First-principles data

monoclinic HfO2, Cu–Sn complex (Cu_i–Sn_Hf), charge 0, spin 1/2, about C1 symmetry, nucleus: Cu with 3 O at 1.97 to 2.03 Å, 1 Sn at 2.45 Å and 2 Hf at 2.75 Å, part of the defect, 2.45 Å from the atom with the most spin by DD-PBE0 on HSE06 geometries (remark: this charge is never the stable one) -> ∫(ρ↑ − ρ↓) dV over the atom's Voronoi cell 0.092 electrons
beta-CSi, Au-for-Si substitution (Au_Si), 3C polytype, charge +2, spin 1/2, about C3v symmetry, nucleus: Si with 4 C at 1.87 to 1.88 Å, 5.03 Å from the atom with the most spin, mean of 3 alike by HSE -> ∫(ρ↑ − ρ↓) dV over the atom's Voronoi cell 0.012 electrons, local p-channel spin population (PAW-sphere projection) 0.002 electrons, d contribution to the site's PAW-sphere spin magnetisation 0.004 electrons